DFT results

rutile tin dioxide (space group P4_2/mnm), aluminum dopant on a tin site, charge +1, spin 1, about C1 symmetry, nucleus: Sn with 6 O at 2.06 to 2.08 Å, 4.67 Å from the atom with the most spin by PBEsol on HSE06 geometries (remark: not a gapped ground state in this method; the isotropic part lacks core polarization) → Fermi contact term of the ¹¹⁹Sn hyperfine interaction 18.8 MHz, ¹¹⁹Sn dipolar hyperfine coupling T (A∥ = a_iso + 2T) -0.47 MHz
diamond cubic silicon (space group Fd-3m), vacancy–tin complex (Vac_{Si}–Sn_{Si}), charge -1, spin 1/2, about C2h symmetry, nucleus: Sn with 6 Si at 2.81 to 2.84 Å, part of the defect, 2.84 Å from the atom with the most spin by DD-PBE0 on HSE06 geometries (remark: sensitive to the k-mesh; rough, as it's sensitive to the k-mesh; the isotropic part lacks core polarization) → Fermi contact term of the ¹¹⁹Sn hyperfine interaction 240 MHz, ¹¹⁹Sn dipolar hyperfine coupling T (A∥ = a_iso + 2T) -17.7 MHz
IGZO (space group P2/m), zinc–tin complex (Zn_{Ga}–Sn_{In}), Ga and Zn ordered in rows, charge +1, spin 1/2, on the In site with 6 O at a mean 2.19 Å, about Cs symmetry, nucleus: Sn with 6 O at 2.07 to 2.11 Å, part of the defect, 5.81 Å from the atom with the most spin by r²SCAN on HSE06 geometries (remark: the isotropic part lacks core polarization) → Fermi contact term of the ¹¹⁹Sn hyperfine interaction 17.2 MHz, ¹¹⁹Sn dipolar hyperfine coupling T (A∥ = a_iso + 2T) -0.20 MHz
B4 zinc oxide, vacancy–tin complex (Vac_{Zn}–Sn_{Zn}), charge +1, spin 1/2, about C1 symmetry, nucleus: Sn with 5 O at 1.92 to 2.28 Å, part of the defect, 4.41 Å from the atom with the most spin by HSE06 (remark: the isotropic part lacks core polarization) → Fermi contact term of the ¹¹⁹Sn hyperfine interaction 4.50 MHz, ¹¹⁹Sn dipolar hyperfine coupling T (A∥ = a_iso + 2T) -0.31 MHz